Calculated properties

TASK gives V_C near the SiO2/4H-SiC(11-20) interface (in 4H-SiC, 2.3 Å from interface 1, site coordinated by 4 Si) (remark: one site in one model; involves a charge that breaks a bond of the interface's own; the same calculation in HSE06 missed its lab check) a (-1/-2) charge transition level above the VBM of 4H-SiC of 2.89 eV.